RPBE gives C diffusion along the Σ9 (114)[1-10] symmetric tilt grain boundary in bcc Mo (remark: the same calculation in r2SCAN missed its lab check) a segregation energy relative to the most stable site in bulk Mo (negative = favourable) of -2.50 eV.